DFT results

Formula & Symmetry & Case & Theory & Remark & ΔEf relative to the most stable C site (Al-rich limit set by E_f = 0 for a native defect) [eV] & ΔEf relative to the most stable C site (Ni-rich limit set by E_f = 0 for a native defect) [eV] & Formation energy relative to the most stable C site, at the midpoint of the chemical potential range [eV] \\
\hline
Al3Ni & Pnma, orthorhombic & off-center C_Al, the 8d Al site & RPBE & not checked against measurements & 1.79 & 0.79 & 1.08 \\